At the r²SCAN level, the zirconium tin antimonide Zr₄SnSb₇ (Pm, No. 6) shows an avg. Bader vol. (Zr) of 15.8 Å³, an avg. Bader vol. (Sn) of 24.5 Å³ and an avg. Bader vol. (Sb) of 28.9 Å³.

According to r²SCAN+rVV10, the magnesium chromium telluride MgCr₂Te₄ (Fd3̄m, No. 227) has an avg. Bader vol. (Mg) of 7.6 Å³, an avg. Bader vol. (Cr) of 12.4 Å³ and an avg. Bader vol. (Te) of 40.3 Å³.